Crystal, Space group, Theory, D(E) averaged from about 0.4 eV below to about 0.4 eV above EF [states/eV per atom], Spin polarization around the Fermi energy [%], Maximum spin magnetic moment on a single atom [μB]
FeIr3, Pm-3m, r²SCAN, 0.873, 23.97, 3.275